DFT results

ilmenite-type LiNbO₃ [R3̄, #148] | SCAN+rVV10 | computed energy band gap: 4.40 eV; vs lab value: LiNbO3 (phase not stated): band gap 4.19 eV (6 K, indirect, optical absorption)
CdSnAsSb [Cc], +2% uniaxial strain along [001] | GGA-PBEsol | computed energy band gap: 0.00 eV